Q: What does GFN1-xTB (tight binding) give for In$_{2}$Al$_{3}$NP$_{4}$ (#160)?
A: The average volume per atom is 21.8 Å³/atom.

Task: estimate the HSE06@PBE result for H2NbBiO6 (R-3).
Answer: theoretical electronic band gap 2.42 eV

Task: estimate the r2SCAN result for Sr$_{2}$ZrTiO$_{6}$ (#87) (remark: doubtful).
Answer: hole conductivity effective mass (directional harmonic mean) 1.868 mₑ

Task: estimate the PBEsol result for CdSb-type zinc monoantimonide (at 6 GPa).
Answer: theoretical electronic band gap 0.00 eV
When ZnSb (Pbca) at ambient pressure is measured, the band gap is 0.56 eV (298 K, from conductivity slope or optical absorption edge, not stated which).

Q: What does PBE+D3(BJ) give for bismuth telluride (#166)?
A: The unit-cell parameter a is 4.387 Å, the cell length c is 30.27 Å, the density is 7.905 g/cm³, the mean NN distance is 3.103 Å, the min. Te–1NN distance is 3.069 Å and the longest Te bond length in the first coordination shell is 3.242 Å.
In experiments on it, a = 4.38, c = 30.45 Å (tetradymite, 298 K) and the density is 7.7 g/cm³ (rhombohedral, 293 K).

Task: estimate the LDA result for InAlSb$_{2}$ (#115) (-0.75% biaxial strain in the (001) plane).
Answer: theoretical lowest direct bandgap 0.577 eV

Q: What does PBE give for TiCuSn (P63mc)?
A: The average volume per atom is 17.4 Å³/atom.

Task: estimate the rev-vdW-DF2 result for SbFeO$_{3}$ (#99).
Answer: average volume per atom 12.8 Å³/atom

Q: What does LDA give for Nb$_{2}$WReS$_{8}$ (#156) (remark: doubtful: it includes the strain energy of another functional's geometry)?
A: The enthalpy of formation is -0.98 eV per atom.

Q: What does RPBE give for rock-salt VC (Fm-3m) (at 3 GPa)?
A: The density of states within about 0.2 eV of the Fermi energy is 0.572 states/eV per atom and the mean Fermi speed is 4.612 10⁵ m/s.

Task: estimate the PBEsol+D3(BJ) result for SnGeO$_{4}$ (#65) (+2% biaxial strain in the (001) plane, other dimensions held) (remark: without LO-TO splitting).
Answer: top zone-centre optical mode 731 cm-1

Task: estimate the PBE result for a nanosheet of Mo$_{2}$SeS$_{3}$ (-1.2% uniaxial strain along a shortest lattice vector) (remark: doubtful).
Answer: CBM depth below vacuum 3.90 eV